When MeSi(NMe2)3 at 260 °C is calculated with B3LYP-D3(BJ) energies with OrbMol vibrations in transition-state theory, the log₁₀(selectivity for oxide) is 9.79. When Me3GeNMe2 at 150 °C is calculated with B3LYP-D3(BJ) saddle energies with OrbMol vibrations in transition-state theory, the log₁₀(selectivity for oxide) is 10.7. When (CH3)3SiNHCH3 at T = 240 °C is calculated with B3LYP-D3(BJ) energies with OrbMol vibrations in transition-state theory, the log₁₀(selectivity for oxide) is 8.84. We ran B3LYP-D3(BJ) energies with OrbMol vibrations in transition-state theory on BCl3, 100 °C and found that its log₁₀(selectivity for oxide) is -4.95.